Computed values

orthorhombic KYSn2O6 (Amm2) by PBEsol -> directionally averaged hole effective mass (harmonic mean) 1.600 m_e
zinc-blende GaAs (F-43m), -2.4% biaxial strain in the (001) plane by PBE (remark: doubtful: the gap is so narrow that the bands may be inverted) -> directionally averaged hole effective mass (harmonic mean) 0.047 m_e; vs observed: unstrained GaAs (F-43m): hole mass = 0.5 m_e (averaged)
tetragonal Lu2ScAlO6 (I4/m), at 16 GPa by PBEsol (remark: doubtful) -> directionally averaged hole effective mass (harmonic mean) 1.273 m_e
rhombohedral Sr3VMnO8 (R3m) by PBEsol -> directionally averaged hole effective mass (harmonic mean) 3.314 m_e, maximum spin magnetic moment on a single atom 1.581 μ_B
monoclinic In2B3Al3N8 (Pm) by PBEsol -> directionally averaged hole effective mass (harmonic mean) 0.734 m_e
rhombohedral CsNaF2 (R-3m), +0.5% biaxial strain in the (0001) plane by PBEsol (remark: doubtful) -> directionally averaged hole effective mass (harmonic mean) 2.270 m_e
tetragonal BaSrHf2O6 (P4/mmm), at 5 GPa by LDA (remark: doubtful) -> directionally averaged hole effective mass (harmonic mean) 1.148 m_e
cubic Ca6BiSbN2 (Fm-3m) by r2SCAN -> directionally averaged hole effective mass (harmonic mean) 0.187 m_e
monoclinic WMo2S6 (Cm), +3% biaxial strain in the (001) plane by GFN1-xTB (tight binding) -> directionally averaged hole effective mass (harmonic mean) 0.860 m_e, E(ε) − E(0) 18.95 meV/atom, direction-averaged in-plane stress σip (positive for tension) 5.579 GPa
monoclinic SrC2N2S2 (C2/c) by GLLB-SC (remark: doubtful) -> directionally averaged hole effective mass (harmonic mean) 1.722 m_e
trigonal MgIn2HfO6 (P-3m1) by r²SCAN+D3(BJ)-ATM (remark: doubtful) -> directionally averaged hole effective mass (harmonic mean) 1.683 m_e
α-Ga4GeO8 (C2/m) by r2SCAN -> directionally averaged hole effective mass (harmonic mean) 3.186 m_e
tetragonal Mg3STe2 (I-4m2) by LDA -> directionally averaged hole effective mass (harmonic mean) 0.441 m_e
monoclinic Ge5Se4Te (C2/m) by LAK -> directionally averaged hole effective mass (harmonic mean) 0.061 m_e
zinc-blende AlSb, -0.5% uniaxial strain along [111] by PBE+D3(BJ) -> directionally averaged hole effective mass (harmonic mean) 0.180 m_e; vs observed: unstrained AlSb (F-43m): hole mass = 0.4 m_e
trigonal MgCd5S6 (P31m), +2% uniaxial strain along [0001] by r2SCAN -> directionally averaged hole effective mass (harmonic mean) 0.485 m_e, E(ε) − E(0) 1.915 meV/atom, tension-positive uniaxial stress 1.356 GPa
rhombohedral LiGaF4 (R-3m) by LDA (remark: doubtful) -> directionally averaged hole effective mass (harmonic mean) 3.075 m_e
tetragonal GaAl2P3 (I-4m2), -1% biaxial strain in the (100) plane by PBEsol -> directionally averaged hole effective mass (harmonic mean) 0.320 m_e, E(ε) − E(0) 2.362 meV/atom, direction-averaged in-plane stress σip (positive for tension) -1.807 GPa
monoclinic LiAgCO3 (Cc) by PBEsol (remark: doubtful) -> directionally averaged hole effective mass (harmonic mean) 2.005 m_e
Cs2AgInCl6 double perovskite, +2% uniaxial strain along [111] by PBEsol (remark: doubtful) -> directionally averaged hole effective mass (harmonic mean) 0.622 m_e
triclinic ReSSe (P-1) by LDA -> directionally averaged hole effective mass (harmonic mean) 1.004 m_e
tetragonal HfSnSi2O8 (I-4m2) by PBEsol -> directionally averaged hole effective mass (harmonic mean) 2.337 m_e
sulvanite Cu3VS4 (P-43m) by r2SCAN -> directionally averaged hole effective mass (harmonic mean) 0.716 m_e
AgKBr2 (P4/mmm) by PBE -> directionally averaged hole effective mass (harmonic mean) 2.241 m_e